Calculated properties

Calculations on solid Cu2(C10H17N2)2 (C10H17N2 has SMILES CC1(C)CC2CC(C)(C)[N-]C2=N1) (molecular solid, Pbca (No. 61), 4 formula units per unit cell) with rev-vdW-DF2 yield a mean Cu-N bond length of 1.854 Å, a mean bridged Cu-Cu distance of 2.744 Å, a shortest intermolecular C-H contact of 2.81 Å, a shortest intermolecular H-H contact of 2.26 Å, a shortest intermolecular N-H contact of 2.73 Å and a shortest intermolecular Cu-C contact of 3.74 Å.